Computed values

Calculations on a sheet of In2Ga2SSe3 in Cm (1 layer) with DFT-LDA (remark: doubtful) yield an electron affinity of 4.40 eV.